Computed values

Q: What does LC-ωPBE-D3(BJ)/SMD//B3LYP-D4 with no outer waters give for the aqueous conversion of [Bi(C6H5N3)(OH)(H2O)6]²⁺ (distorted dodecahedral, singlet, ligand bound by 1 ring N, protonated at ring N) to [Bi(C6H4N3)(H2O)7]²⁺ (dodecahedral, singlet, ligand bound by 1 ring N) (balanced by liquid water; ligand, in any protonation state: benzotriazole) (remark: not checked against measurements)?
A: The ΔG° at 25 °C is 9.9 kJ/mol.

Q: What does HSE06 give for Se_Si in Si (charge +1, spin 1/2, about Td symmetry, nucleus: Si with 4 Si at 2.36 Å, 5.92 Å from the atom with the most spin, mean of 24 alike) (remark: the isotropic part lacks core polarization)?
A: The smallest-magnitude principal value of the ²⁹Si hyperfine tensor is -2.47 MHz, the median-magnitude eigenvalue of A(²⁹Si) is -2.55 MHz and the ²⁹Si principal hyperfine coupling constant of largest magnitude is -2.77 MHz.

Q: What does r²SCAN give for a free-standing 1.72 nm thick (110) film of PtAl in P213 (30 atomic layers, both faces Al-terminated and cut 0.65 Å above the next Al/Pt layer, 300 K, current along [001], by projection on atomic spheres)?
A: The ballistic conductance projected onto layer 1 from the top (Al), normalised to the total is 1.6 %, the layer-resolved ballistic conductance fraction (layer 2 from the top, mixed Al–Pt plane) is 6.7 %, the ballistic conductance projected onto layer 3 from the top (Pt), normalised to the total is 6.7 %, the ballistic conductance projected onto layer 4 from the top (Pt), normalised to the total is 4.7 %, the layer-resolved ballistic conductance fraction (layer 5 from the top, mixed Al–Pt plane) is 5.4 % and the ballistic conductance projected onto layer 6 from the top (Al), normalised to the total is 0.7 %.

Q: What does scalar-relativistic r2SCAN give for a free pair of neutral cobalt and lead atoms (unrestricted formalism, lowest electronic state obtained)?
A: The N↑ − N↓ at 0.35 Å separation is 3, the N↑ − N↓ at 0.4 Å separation is 3, the N↑ − N↓ at 0.45 Å separation is 1, the N↑ − N↓ at 0.5 Å separation is 1, the N↑ − N↓ at 0.6 Å separation is 1 and the N↑ − N↓ at 0.7 Å separation is 1.

Q: What does ωB97M-V/SMD//B3LYP-D4 give for Ta–O bond cleavage in TaO(OH)2-OTaO(OH)2 (a cluster model of Ta2O5) by F⁻ in aqueous solution (3 additional explicit waters, etchant concentration 1 mol/L, via initial coordination of the entering group to the metal) (remark: this method missed its lab check; includes the metal's uptake of water; the metal may hold too few waters; forms with a further bridge, which can be much lower, were left out)?
A: The electronic energy change on forming the reactant complex from the isolated reactants is -146.8 kJ/mol, the relative electronic energy of TS1 (Ta–F bond forming, separated reactants = 0) is -142.9 kJ/mol, the electronic energy of the pre-cleavage intermediate bearing a new non-water ligand on the metal, referenced to the free reactants is -184.8 kJ/mol, the Eel(TS2, Ta–O cleavage) − Eel(separated reactants) is -118.2 kJ/mol and the ΔEel(separated reactants → product complex) is -150.5 kJ/mol.

Q: What does r2SCAN+rVV10 give for a self-standing TiO2(010) film of 6 cationic layers derived from the bulk brookite structure (indexed with a = 9.2 Å, b = 5.4 Å, c = 5.1 Å, no adsorbates) (remark: not checked against measurements)?
A: The distance between cation planes 1 and 2, counting inward from the surface (average of top and bottom faces) is 2.692 angstrom, the distance between cation planes 2 and 3, counting inward from the surface (average of top and bottom faces) is 2.720 angstrom and the distance between cation planes 3 and 4, counting inward from the surface (average of top and bottom faces) is 2.719 angstrom.

Q: What does HSE06 on r2SCAN geometries give for an In atom (neighbours O at 2.05, 2.14, 2.18, 2.18, 2.25 and 2.51 Å; nearest metal Ga at 2.93 Å; 5.22 Å from the defect) at an O vacancy holding one H (charge 0; as H on metal; the missing O was bonded to 3 Ga; nearest metals Ga at 1.9 Å, Ga at 1.9 Å, Ga at 2.0 Å, Ga at 3.3 Å and Ga at 3.3 Å) in amorphous InGaZnO_x (In/Ga/Zn molar ratio 1/3/2) (remark: not checked against measurements; a learned potential made the glass; it may ionize in a larger cell; this method's Ga and In couplings were 30 to 70% too small in two measured radicals; the isotropic part lacks core polarization; this form is never the stable one in HSE06)?
A: The isotropic hyperfine constant A_iso of ¹¹⁵In is 270 MHz, the ¹¹⁵In hyperfine interaction along the principal axis of weakest coupling is 266 MHz, the middle eigenvalue of the In-115 hyperfine matrix (ordered by magnitude) is 267 MHz and the A_max(¹¹⁵In) (hyperfine principal value of largest magnitude) is 278 MHz.

Task: estimate the PBEsol result for the densely packed, square-faceted A step on the (111) facet of ScAl3 (L12 structure, unreconstructed, one layer high, from the vicinal (112) surface with terraces 6.7 Å wide, lowest-energy edge termination in PBEsol at midway chemical potentials, whose least coordinated atom is Sc with 7 neighbours, with 0.33 more Sc atoms per period than the crystal and its terraces would have, for the Sc atom with 10 neighbours within 3.46 Å).
Answer: outward relaxation perpendicular to the vicinal surface relative to the bulk-terminated position 0.05 angstrom, average relative bond-length change Δd/d_bulk 0.5 % and centre of the occupied d band (εd − EF) -1.45 eV

Task: estimate the r²SCAN result for boron interstitial migration in cubic Al in Fm-3m (at the highest-energy saddle point for 3D diffusion, B coordinated by 6 Al).
Answer: shortest boron-aluminum distance 1.97 angstrom, B offset from the nearest ideal Al position 1.41 angstrom and jump length of B 2.82 angstrom

Task: estimate the r2SCAN+rVV10 result for bis(acetylacetonato)dicarbonylruthenium adsorbed on SiOCH model surface of methylated a-SiO2 (2.8 Si-CH3/nm², 1.4 OH/nm²) (1.45 nm² of surface per supercell) (remark: one patch of a glass that a learned potential made; the slab may have a lower form).
Answer: shortest O–H distance between the molecule and the surface (O in the molecule, H in the surface) 1.87 angstrom and q_Bader of the adsorbed molecule 0.02 e

Task: estimate the transition-state theory on optB88-vdW//r2SCAN+rVV10 result for the reaction MoCl5 → MoCl4* + Cl* at a full inhibitor layer of butanethiol (bound by BuSH + OH* → C4H9S* + H2O; 3.3 per nm²) on amorphous HfO2 with 6.7 OH per nm² (1.19 nm² cell, gas at 10 Pa) (remark: not checked against measurements; from a constrained structure, not a true saddle; one patch of a glass that a learned potential made; with estimated vibrations).
Answer: decadic logarithm of the rate coefficient in s⁻¹ for reaction out of the adsorbed state at 400 °C 3.5

Task: estimate the r2SCAN+rVV10 result for a Pca2_1 Hf0.5Zr0.5O2 (110) slab in vacuum (5 cation layers) (bare faces, alternately stacked Hf and Zr planes, polar direction parallel to c) (remark: not checked against measurements).
Answer: average bond length d_avg of O coordinated to 2 metal atoms at the surface with higher E_vac 1.99 angstrom, mean Bader charge qB of oxygen with 2 cation neighbours at the face where the vacuum level is higher -1.26 e, average bond length d_avg of O coordinated to 3 metal atoms at the surface with higher E_vac 2.14 angstrom and mean Bader charge qB of oxygen with 3 cation neighbours at the face where the vacuum level is higher -1.34 e

Q: What does ωB97M-V/SMD//B3LYP-D4 with no outer waters give for aqueous [FeCl4]⁻ (tetrahedral, sextet)?
A: The IAO partial charge of Fe is 1.56 e, the mean q_IAO per Cl ligand is -0.64 e and the atomic spin population of iron is 4.08.

Task: estimate the rev-vdW-DF2 result for AlI3 on Al-terminated Al3Ti(110) (remark: this method missed its lab check on binding energies; some starts fell apart, so it may be short-lived).
Answer: harmonic ΔG_ads at 200 °C, 10 Pa -1.10 eV, harmonic ΔG_ads at 300 °C, 10 Pa -0.84 eV and harmonic ΔG_ads at 400 °C, 10 Pa -0.58 eV

Q: What does scalar-relativistic r2SCAN give for a free pair of neutral beryllium and cobalt atoms (unrestricted formalism, lowest electronic state obtained)?
A: The expectation value of S² at a separation of 0.8 Å is 0.75, the expectation value of S² at a separation of 0.9 Å is 0.76, the expectation value of S² at a separation of 1 Å is 0.76, the expectation value of S² at a separation of 1.1 Å is 0.77, the expectation value of S² at a separation of 1.2 Å is 0.78 and the expectation value of S² at a separation of 1.3 Å is 0.81.

Q: What does r2SCAN + Landauer transport give for an interstitial O atom at the 48.9° asymmetric Σ51 grain boundary (1 -4 0)/(-10 -2 7) of bcc Mo (position 3 in the MLIP stability order of 121 sites (most stable = 1), coverage of 0.81 solute atoms per nm²) (remark: this method missed its lab check on pure metals' clean boundaries; the solute changed the boundary's structure)?
A: The ΔRA relative to the clean boundary is 0.073 fΩ m², the specific resistance is 1.09 fΩ m², the ⟨R⟩ for electrons impinging from the (1 -4 0) grain is 58.0 %, the ⟨R⟩ for electrons impinging from the (-10 -2 7) grain is 55.9 % and the ballistic Landauer conductance per unit area is 0.5218 ×10¹⁵ S/m².

Q: What does ωB97M-V//ωB97X-D3(BJ) give for the dissociation of IrO2(OH)⁺ into IrO2 and OH⁺ in the gas phase (remark: not checked against measurements; the double hybrid and the other functionals disagree)?
A: The dissociation energy (T = 0 K) is 6.06 eV.

Task: estimate the r²SCAN result for a Ga atom (bonded to 4 O; 3.92 Å from the defect) at an O vacancy (charge 0; the missing O was bonded to 1 Ga and 2 Zn; nearest metals Ga at 1.5 Å, Zn at 1.7 Å, Zn at 2.8 Å, In at 3.1 Å and Ga at 3.6 Å) in InGaZnO4 (amorphous, low density, 4.75 g/cm³) (remark: not checked against measurements; a learned potential made the glass; with the core hole its sign may differ).
Answer: Ga 1s XPS binding energy shift (initial-state approximation) referenced to the mean of all Ga sites in the defect-free film 0.12 eV and change in the atom's initial-state Ga 1s binding energy on introducing the defect -0.10 eV

Task: estimate the RPBE on r2SCAN geometries result for Pt_N in cubic TiN in Fm-3m (rich conditions defined by equilibrium with the elemental solids or by vacancy formation energies falling to zero, other intermetallic or compound phases disregarded) (remark: not checked against measurements).
Answer: solution energy of Pt under Ti-rich conditions, relative to bulk Pt 4.01 eV and solution energy of Pt under N-rich conditions, relative to bulk Pt 5.78 eV

Task: estimate the r²SCAN result for beta-WB (remark: not checked against measurements).
Answer: open Fermi surface sheets as a percentage of total Fermi surface area 93 % and closed electron pockets, proportion of FS area 7 %

Q: What does r2SCAN+rVV10 give for one Ca atom on free-standing pristine monolayer 1T-TiS2 (remark: this method missed its lab check)?
A: The Eb at the lowest-energy site, relative to the free atom (positive = bound) is 5.01 eV, the transition-state energy relative to the isolated atom, for passage through the sheet is -0.50 eV, the ΔE at the most stable site vs. bulk Ca is -2.78 eV and the energy at the through-sheet saddle point with respect to bulk calcium is 1.74 eV.

Q: What does r2SCAN+rVV10 give for the reaction Si-O + HF → Si-F + H-O of one molecule with one Si-O bond in Zn2SiO4 (amorphous) (at one 1.6 Å bond picked for a low transition state, with the attacked Si bonded to 4 O, and the leaving O to 1 Si and 1 Zn at an angle of 109° to the bond, in the product) (remark: a learned potential made the glass; other bonds change too)?
A: The Si–O distance (attacked atom to leaving atom) is 2.89 angstrom, the Si···F separation of the attacked centre and the guest molecule's F is 1.62 angstrom, the separation between the incoming molecule's F and the transferred H is 2.25 angstrom and the separation between the departing oxygen and the hydrogen being transferred is 0.99 angstrom.

Task: estimate the HSE06 result for Fe_Si in orthorhombic Si2N2O in Cmc2_1 (charge +1, spin 3/2, about C1 symmetry, nucleus: Si with 1 O at 1.61 Å and 3 N at 1.71 to 1.75 Å, 3.04 Å from the atom with the most spin) (remark: the ground state is unsure; the isotropic part lacks core polarization).
Answer: smallest-magnitude principal value of the ²⁹Si hyperfine tensor -6.82 MHz, median-magnitude eigenvalue of A(²⁹Si) -7.26 MHz and ²⁹Si principal hyperfine coupling constant of largest magnitude -9.77 MHz

Task: estimate the r2SCAN+rVV10 result for one Nb atom on free-standing pristine monolayer 1T-PtSe2 (at the transition state for passing through).
Answer: ΔE_def(sheet) 5.38 eV

Task: estimate the LDA result for Al-substituted rutile TiO2 (16-f.u. supercell, 2 Al_Ti, 1 oxygen vacancy) (lowest arrangement found, (101) film at 0% biaxial strain, space group Fmm2, the ideal rutile cell's axes) (remark: not checked against measurements; functionals give different space groups; for one orientation of the dopants; the cell is polar, so this may be a frozen ferroelectric's response; undoped rutile TiO2 comes out much too soft; includes local shifts around the defects).
Answer: polarization P from ionic displacements and formal charges 7.9 μC cm⁻²

Q: What does r²SCAN give for a Ga atom (bonded to 4 O; 2.37 Å from the defect) at interstitial H (charge -1; as a hydroxyl; nearest metals Zn at 2.4 Å, Ga at 2.4 Å, Zn at 2.4 Å, Zn at 2.7 Å and Zn at 2.7 Å) in amorphous ternary oxide containing gallium and zinc in a mole ratio of 1 to 2 (remark: not checked against measurements; a learned potential made the glass; metals trap two of the electrons, and in HSE06 such forms are almost never as stable as charge +1; without the cell's charged background, about 0.2 eV higher per unit of positive charge; with the core hole its sign may differ)?
A: The Ga 1s XPS binding energy shift (initial-state approximation) referenced to the mean of all Ga sites in the defect-free film is 0.01 eV and the change in the atom's initial-state Ga 1s binding energy on introducing the defect is 0.12 eV.

Q: What does r2SCAN+rVV10 give for a surface Ru atom (bonded to 9 Ru, and to C and O of the adsorbate; 0.1 Å above the adsorbate-free surface's top heavy atom) beside intact adsorbed acetone on adsorbate-free Ru(0001) (surface concentration Γ = 0.99 nm⁻²)?
A: The shortest Ru-Ru bond distance is 2.61 angstrom, the largest bond length d(Ru–Ru) is 2.78 angstrom, the Ru(surface)-C(adsorbate) bond distance is 2.12 angstrom and the Ru(surface)-O(adsorbate) bond distance is 2.13 angstrom.

Task: estimate the r2SCAN+rVV10 result for P21/c HfO2 with 6.25% of the cations replaced by La, charge-balanced by O vacancies at 1.56% site concentration (in-plane cell vectors of the polar phase's (111) plane scaled by +1% biaxial strain, own orientation of lowest energy, one special quasi-random Hf30La2O63 cell).
Answer: volume per cation site 33.38 Å^3 and mean of the two in-plane normal stresses (positive in tension) -5.1 GPa

Q: What does transition-state theory on rev-vdW-DF2//r2SCAN+rVV10 give for the reaction O-H* + MoO2Cl2 → O-MoO2Cl* + HCl at a full inhibitor layer of 2,2,6,6-tetramethyl-3,5-heptanedione (enol) (bound by Hthd + OH* → C11H19O2* + H2O; 1.8 per nm²), less one molecule per cell, on a-Al2O3 (7.2 OH/nm²) (surface cell area 1.11 nm², p = 10 Pa) (remark: not checked against measurements; one patch of a glass that a learned potential made; the slab has a lower form; with estimated vibrations)?
A: The kB T² d ln k/dT for the reaction from the adsorbed state at 400 °C is 0.66 eV, the decadic logarithm of the rate coefficient in s⁻¹ for reaction out of the adsorbed state at 400 °C is 8.2, the common logarithm of the rate coefficient for the reverse process (per second) at 400 °C is 10.2, the Arrhenius desorption energy E_des of the gaseous product, T = 400 °C is 0.35 eV, the log10 of the first-order rate constant for desorption of the gaseous product in s⁻¹ at 400 °C is 12.8 and the log10 of the reactive uptake coefficient at 400 °C is 0.0.

Task: estimate the HSE06 (partly with r2SCAN force constants) + T-matrix and Boltzmann transport result for Al_In in InN (uncharged defects at 1E20/cm3, mean over crystal directions) (remark: the same calculation in r2SCAN missed its lab check).
Answer: lattice thermal conductivity κL at room temperature in the mass-only approximation for defect scattering 78.4 W m-1 K-1 and phonon thermal conductivity at room temperature with defect-induced force-constant changes but no mass difference 96.0 W m-1 K-1

Q: What does RPBE//rev-vdW-DF2 give for AlH(CH3)2* dissociation into AlH(CH3)* and CH3* on the Al/Rh-terminated RhAl(110) surface (remark: this method puts whole depositions too far uphill; a bond is so stretched that an adsorbate may be little more than its pieces)?
A: The reaction energy for separately adsorbed reactants and products is -0.05 eV.

Task: estimate the DD-RSH-CAM result for Ti_Ga in GaP (remark: this method missed its lab check on levels).
Answer: emission FWHM at room temperature for hole capture in charge state -1 0.21 eV